First-principles data

bromine ad-atom on a free-standing single sheet of hexagonal BN
functional: DFT-HSE06
remark: lacks dispersion, which matters here; such sites, shapes and spins missed their lab check
d$_{NN}$(Br–B), q = -1: 3.04 Å
Q$_{B}$(Br) at q = -1: -0.89 e